DFT results

r2SCAN molecular dynamics run on Si2N2O (disilicon dinitride oxide), N knock-on, Si2N2O-type structure (a > b > c), 3 Si neighbours, 200 atoms, 0 K, knock-on launched ≈3° from [100], 59° off the nearest bonded-neighbour direction, 1.1 Å impact parameter with the O atom 2.5 Å ahead, single 18.8 eV recoil finished: final number of nitrogen vacancies (V_N) = 1, final number of oxygen vacancies (V_O) = 0.00, final number of silicon vacancies (V_Si) = 0.00, total number of atoms left in interstitial, off-lattice or antisite positions = 2, like-atom replacement count = 0.00, distance between the initial and final positions of the primary knock-on atom (PKA) = 4.7 Å